Calculated properties

We ran DFT (LDA) on tetragonal CoRh$_2$Hf$_3$ (space group P4/mmm) (remark: doubtful: a missing or small moment may come from starting with too little spin, or none) and found that its D(E) averaged from about 0.4 eV below to about 0.4 eV above E$_F$ is 0.928 states/eV per atom.

We ran DFT-r2SCAN on the (100) surface of Sr3Al2Sn2 (space group Immm) (11.1 Å film) and found that its surface energy γ is 0.91 J m-2.